First-principles data

* amorphous In-Ga mixed oxide with a molar In-to-Ga ratio of 2:1, In atom (bonded to 5 O; to 6 O without the defect; 3.92 Å from the defect) at an O vacancy (charge 0; the missing O was bonded to 2 In and 2 Ga; nearest metals In at 1.8 Å, Ga at 1.8 Å, In at 2.1 Å, Ga at 2.3 Å and Ga at 3.7 Å): r2SCAN (remark: such values missed their lab check, which had only other elements; a learned potential made the glass) ¹¹⁵In quadrupole coupling C_Q (eQV_zz/h) 371 MHz, asymmetry η_Q of the quadrupole coupling tensor 0.45
* amorphous multicomponent oxide with In, Ga and Zn cations in a mole ratio of 4:1:1, In atom (bonded to 5 O; 3.15 Å from the defect) at interstitial H (charge -1; as H on metal; nearest metals Ga at 1.6 Å, In at 2.8 Å, In at 3.1 Å, In at 3.3 Å and Ga at 3.3 Å): HSE06 on r2SCAN geometries (remark: such values missed their lab check, which had only other elements; a learned potential made the glass; usually not the lowest form at this charge; the sign means little, as η is near 1) ¹¹⁵In quadrupole coupling C_Q (eQV_zz/h) -183 MHz
* amorphous multicomponent oxide with In, Ga and Zn cations in a mole ratio of 3:1:1, In atom (bonded to 6 O at 2.11 to 2.35 Å), pristine, quenched model 7: r2SCAN with semicore states (remark: such values missed their lab check, which had only other elements; a learned potential made the glass) ¹¹⁵In quadrupole coupling C_Q (eQV_zz/h) -135 MHz
* amorphous In-Ga oxide (In:Ga = 1:2), In atom (bonded to 5 O; 3.99 Å from the defect) at an O vacancy holding one H (charge +1; as H on metal; the missing O was bonded to 3 Ga; nearest metals Ga at 1.6 Å, Ga at 2.8 Å, Ga at 2.9 Å, In at 3.1 Å and Ga at 3.5 Å): LAK on r2SCAN geometries (remark: such values missed their lab check, which had only other elements; a learned potential made the glass; the sign means little, as η is near 1) ¹¹⁵In quadrupole coupling C_Q (eQV_zz/h) 300 MHz
* amorphous multicomponent oxide with In, Ga and Zn cations in a mole ratio of 10:1:1, In atom (bonded to 6 O at 2.12 to 2.23 Å), pristine, quenched model 5: LAK on r2SCAN geometries (remark: such values missed their lab check, which had only other elements; a learned potential made the glass) ¹¹⁵In quadrupole coupling C_Q (eQV_zz/h) 109 MHz
* amorphous In-Zn mixed oxide with a molar In-to-Zn ratio of 2:1, In atom (bonded to 6 O; 3.61 Å from the defect) at an O vacancy (charge +2; the missing O was bonded to 3 In; nearest metals In at 2.3 Å, In at 2.7 Å, In at 2.8 Å, Zn at 2.9 Å and Zn at 3.0 Å): HSE06 on r2SCAN geometries (remark: such values missed their lab check, which had only other elements; a learned potential made the glass; includes a lasting rearrangement of the glass) ¹¹⁵In quadrupole coupling C_Q (eQV_zz/h) 310 MHz
* amorphous multicomponent oxide with In, Ga and Zn cations in a mole ratio of 1:3:6, In atom (bonded to 5 O; 3.01 Å from the defect) at interstitial H (charge -1; as a hydroxyl; nearest metals Ga at 2.5 Å, Zn at 2.5 Å, In at 3.0 Å, In at 3.0 Å and Ga at 3.0 Å): r2SCAN (remark: such values missed their lab check, which had only other elements; a learned potential made the glass; it may ionize in a larger cell; metals trap two of the electrons, and in HSE06 such forms are almost never as stable as charge +1) ¹¹⁵In quadrupole coupling C_Q (eQV_zz/h) -213 MHz, asymmetry η_Q of the quadrupole coupling tensor 0.57
* amorphous In-Ga-Zn oxide (In:Ga:Zn = 2:1:3), In atom (bonded to 6 O; 3.77 Å from the defect) at an O vacancy (charge 0; the missing O was bonded to 3 In and 1 Zn; nearest metals In at 1.9 Å, Zn at 2.3 Å, In at 2.4 Å, In at 2.5 Å and Zn at 2.8 Å): r2SCAN (remark: such values missed their lab check, which had only other elements; a learned potential made the glass; it may ionize in a larger cell) ¹¹⁵In quadrupole coupling C_Q (eQV_zz/h) -208 MHz, asymmetry η_Q of the quadrupole coupling tensor 0.49
* a-In2O3, In atom (bonded to 5 O; 2.69 Å from the defect) at interstitial H (charge -1; as a hydroxyl; nearest metals In at 2.3 Å, In at 2.7 Å, In at 2.7 Å, In at 2.8 Å and In at 3.1 Å): HSE06 on r2SCAN geometries (remark: such values missed their lab check, which had only other elements; a learned potential made the glass; it may ionize in a larger cell; metals trap two of the electrons, and in HSE06 such forms are almost never as stable as charge +1; includes a lasting rearrangement of the glass) ¹¹⁵In quadrupole coupling C_Q (eQV_zz/h) 162 MHz
* amorphous multicomponent oxide with In, Ga and Zn cations in a mole ratio of 5:1:6, In atom (bonded to 6 O; 2.72 Å from the defect) at interstitial H (charge +1; as a hydroxyl; nearest metals Zn at 2.4 Å, In at 2.5 Å, In at 2.6 Å, In at 2.7 Å and In at 3.0 Å): LAK on r2SCAN geometries (remark: such values missed their lab check, which had only other elements; a learned potential made the glass; the structure isn't a minimum in HSE06; the sign means little, as η is near 1) ¹¹⁵In quadrupole coupling C_Q (eQV_zz/h) -58 MHz
* amorphous In-Zn mixed oxide with a molar In-to-Zn ratio of 1:2, In atom (with a share of the trapped electrons; neighbours O at 2.05, 2.13 and 2.23 Å; nearest metal Zn at 2.63 Å; 3.57 Å from the defect) at interstitial H (charge -1; as a hydroxyl; nearest metals Zn at 2.5 Å, In at 2.8 Å, Zn at 2.9 Å, Zn at 3.1 Å and In at 3.1 Å): HSE06 on r2SCAN geometries (remark: such values missed their lab check, which had only other elements; a learned potential made the glass; it may ionize in a larger cell; metals trap two of the electrons, and in HSE06 such forms are almost never as stable as charge +1) ¹¹⁵In quadrupole coupling C_Q (eQV_zz/h) 365 MHz, asymmetry η_Q of the quadrupole coupling tensor 0.52
* amorphous multicomponent oxide with In, Ga and Zn cations in a mole ratio of 3:2:1, In atom (bonded to 6 O; 3.88 Å from the defect) at an O vacancy with one H 2.3 Å away (charge -1; as H on metal; the missing O was bonded to 2 In and 2 Ga; the metals nearest to the vacant site are In at 1.8 Å, Ga at 2.2 Å, In at 2.4 Å, Ga at 2.4 Å and In at 2.8 Å): LAK on r2SCAN geometries (remark: such values missed their lab check, which had only other elements; a learned potential made the glass; metals trap two of the electrons, and in HSE06 such forms are almost never as stable as charge +1) ¹¹⁵In quadrupole coupling C_Q (eQV_zz/h) 245 MHz
* amorphous In-Zn mixed oxide with a molar In-to-Zn ratio of 5:1, In atom (bonded to 5 O; 2.51 Å from the defect) at interstitial H (charge -1; as a hydroxyl; nearest metals In at 2.5 Å, In at 2.6 Å, In at 2.6 Å, In at 2.8 Å and In at 2.9 Å): HSE06 on r2SCAN geometries (remark: such values missed their lab check, which had only other elements; a learned potential made the glass; it may ionize in a larger cell; metals trap two of the electrons, and in HSE06 such forms are almost never as stable as charge +1) ¹¹⁵In quadrupole coupling C_Q (eQV_zz/h) -272 MHz
* amorphous multicomponent oxide with In, Ga and Zn cations in a mole ratio of 4:2:3, In atom (bonded to 5 O; to 6 O without the defect; 2.58 Å from the defect) at an O vacancy holding one H (charge -1; as H on metal; the missing O was bonded to 1 In, 1 Ga and 2 Zn; nearest metals Zn at 1.6 Å, Ga at 1.7 Å, Zn at 2.0 Å, In at 2.6 Å and Zn at 3.2 Å): r2SCAN (remark: such values missed their lab check, which had only other elements; a learned potential made the glass; it may ionize in a larger cell; metals trap two of the electrons, and in HSE06 such forms are almost never as stable as charge +1; the sign means little, as η is near 1) ¹¹⁵In quadrupole coupling C_Q (eQV_zz/h) -206 MHz, asymmetry η_Q of the quadrupole coupling tensor 0.94
* amorphous multicomponent oxide with In, Ga and Zn cations in a mole ratio of 5:1:3, In atom (with a share of the trapped electrons; neighbours O at 2.19, 2.20 and 2.21 Å; nearest metal Zn at 2.75 Å; 4.07 Å from the defect) at interstitial H (charge -1; as a hydroxyl; nearest metals Zn at 2.6 Å, In at 2.6 Å, Ga at 2.6 Å, Zn at 2.6 Å and Ga at 2.7 Å): HSE06 on r2SCAN geometries (remark: such values missed their lab check, which had only other elements; a learned potential made the glass; it may ionize in a larger cell; metals trap two of the electrons, and in HSE06 such forms are almost never as stable as charge +1; includes a lasting rearrangement of the glass) ¹¹⁵In quadrupole coupling C_Q (eQV_zz/h) -389 MHz, asymmetry η_Q of the quadrupole coupling tensor 0.37
* amorphous In-Zn mixed oxide with a molar In-to-Zn ratio of 1:3, In atom (with a share of the trapped electrons; neighbours O at 2.13, 2.20, 2.22 and 2.29 Å; nearest metal In at 2.85 Å; 2.49 Å from the defect) at interstitial H (charge -1; as a hydroxyl; nearest metals Zn at 2.5 Å, In at 2.5 Å, Zn at 2.6 Å, In at 2.7 Å and Zn at 2.7 Å): r2SCAN (remark: such values missed their lab check, which had only other elements; a learned potential made the glass; it may ionize in a larger cell; metals trap two of the electrons, and in HSE06 such forms are almost never as stable as charge +1; the sign means little, as η is near 1) ¹¹⁵In quadrupole coupling C_Q (eQV_zz/h) -203 MHz, asymmetry η_Q of the quadrupole coupling tensor 0.94